Computed values

Within PET-OMat-S+D3(BJ) (machine-learned potential), RbAgIn2Br8 in P-1 (remark: doubtful: the cell and its end members may not have kept one structure) is found to have an energy of mixing from RbInBr4 and AgInBr4 in the P21/c structure of 5.545 meV/atom.